Computed values

wurtzite aluminium nitride, (10-10) surface, 13.5 Å film; PBE+D3(BJ); calculated band gap: 2.71 eV [experiment: bulk AlN (adamantine, P63mc): band gap = 6.2 eV (300 K)]
ordered Hf0.25Zr0.75O2 (space group P-42m, #111); HSE06@PBE; calculated band gap: 6.15 eV
ordered Hf0.5Zr0.5S2 (space group P2/m, #10), nanosheet, 3 layers; GLLB-SC; calculated band gap: 2.05 eV
yttrium orthotantalate (space group F222, #22); HSE06@PBE; calculated band gap: 4.33 eV [experiment: YTaO4 (phase not stated): optical gap = 5.1 eV (absorbance spectrum)]